First-principles data

Task: estimate the PBE+D3(BJ) result for LiCuBr2 (No. 115).
Answer: calculated band gap 1.8 eV

Task: estimate the PBEsol result for Sc substituting for Sn in SnOS (P213) (1 in 8).
Answer: lattice constant a 5.712 Å, mean distance from the doped site to its 3 nearest neighbours 2.087 Å and change in volume per atom -0.847 %

Task: estimate the HSE06 result for the (11-20) In3Ga2P2As3 surface (No. 160) (4.1-Å-thick slab).
Answer: electron affinity 3.4 eV

Experimentally, LaPO4 (monazite, P21/c) has a refractive index of 1.787 (at 589 nm, middle principal value).
Task: estimate the PBEsol result for xenotime-type LaPO4.
Answer: mean electronic relative permittivity 3.422, long-wavelength refractive index (mean over directions) 1.850 and birefringence (extraordinary less ordinary index) 0.117

Task: estimate the HSE06@PBE result for a 2D slab of Mo2SSe3 (No. 31) (1 layer thick) (remark: doubtful).
Answer: electron affinity 3.6 eV

Task: estimate the MACE-MPA-0 (machine-learned potential) result for InAlO3 (R32).
Answer: shear modulus (Hill average) 86.37 GPa, Young's modulus (Hill average) 224.4 GPa, elastic constant C11 331.6 GPa, elastic constant C12 156.4 GPa, elastic constant C13 109.3 GPa and elastic constant C33 277.4 GPa

Q: What does rev-vdW-DF2 give for a 2D slab of MoSeTe (No. 186) (3L)?
A: The calculated band gap is 0.2 eV.

Task: estimate the PBE+D4 result for CuAg7Cd4 (No. 164).
Answer: density of states within about 0.4 eV of the Fermi level 0.339 states/eV per atom

Q: What does PBEsol give for the (100) TiVO4 surface (No. 113) (9.1-Å-thick slab)?
A: The mean distance to the nearest neighbour is 1.824 Å, the distance between the film's outermost nuclei is 8.784 Å and the shortest distance between two atoms is 1.739 Å.

Q: What does SevenNet-l3i5 (machine-learned potential) give for B substituting for N in Ti2CN (R-3m) (1 in 7)?
A: The substitution energy is 2.8 eV.

Task: estimate the SevenNet-l3i5+D3(BJ) (machine-learned potential) result for neutral antisite zirconium on the hafnium sublattice in Hf2ZrTiO8 (No. 111) (24-atom cell, chemical potentials of the pure elements).
Answer: formation energy 0.6 eV

In experiments on undoped ScCuO2 (phase not stated), the optical gap is 3.3 eV.
Task: estimate the PBEsol result for P substituting for O in 2H-ScCuO2 (P63/mmc) (6.25% P).
Answer: calculated widest gap near the Fermi level 1.393 eV and calculated gap between filled and empty levels 0.000 eV

Q: What does PBEsol give for zinc on the gallium site in CuAu-I ordered InGaAs2 (site fraction 1/8)?
A: The lattice constant a is 4.145 Å, the lattice constant c is 5.901 Å, the mean distance from the doped site to its 4 nearest neighbours is 2.452 Å and the change in volume per atom is -0.534 %.

Q: What does PBEsol give for Cu3Ir (No. 221)?
A: The formation energy is 0.1 eV per atom.

In the lab, AlN (wurtzite, P63mc) shows an electron affinity of 1.9 eV (298 K).
Q: What does PBE+D3 give for the (11-20) wurtzite AlN surface (No. 186) (9.4-Å-thick slab)?
A: The electron affinity is 2.7 eV.

Task: estimate the PBE result for the (11-20) InGaNAs surface (No. 156) (7.6-Å-thick slab).
Answer: electron affinity 4.6 eV